Computed values

When NdNi₂Sn₂ (P4/nmm, no. 129) is calculated with r2SCAN, the average Bader charge of Nd is 1.56 e, the average Bader charge of Ni is -0.62 e and the average Bader charge of Sn is -0.16 e.

When Co₅RuGa₆ (Cmmm, no. 65) is calculated with r2SCAN, the principal EFG component Vzz at the Ru site is -1.14 ×10²¹ V/m², the EFG asymmetry parameter η at the Ru site is 0.00, the absolute value of the nuclear quadrupole coupling constant of ruthenium is 12.7 MHz and the highest zero-field quadrupole resonance frequency of the Ru nuclei is 3.80 MHz.

We ran r2SCAN on Ca₂AgIn (Pmma, no. 51) and found that its Drude plasma frequency is 5.28 eV, its RMS Fermi velocity is 7.14 ×10⁵ m/s, its ρ·λ is 13.9 ×10⁻¹⁶ Ω m², its ħω_p,min is 5.12 eV, its ħω_p (max) is 5.40 eV and its ρ0λ along the best axis is 11.9 ×10⁻¹⁶ Ω m².

We ran r2SCAN+U on SmFeGe2O7 (P21/c) and found that its number of 4p electrons per germanium atom in filled states is 1.0, its normalized first moment of the occupied Ge 4p projected density of states about the VBM is -4.10 eV, its number of 2p electrons per oxygen atom in filled states is 5.0 and its normalized first moment of the occupied O 2p projected density of states about the VBM is -2.47 eV.